DFT results

At the DFT-HSE06 level, Rb2Ag2ThO4 (C2/m) shows a highest zone-center phonon frequency of the computed cell of 626.7 cm⁻¹.
At the PET-MAD-S 1.6+D3(BJ) (machine-learned potential) level, MgCd2HgTe4 (P3m1) shows a formation energy from the elements of -0.58 eV atom⁻¹.
At the DFT-PBEsol level, ZnGeSb (P-3m1) shows a product of resistivity and electron mean free path along the c direction of 66.94 10⁻¹⁶ Ω m².
According to DFT-r2SCAN, RuCoPbO6 (P312) (external pressure of 8 GPa) has a volume of 10.7 Å³ per atom.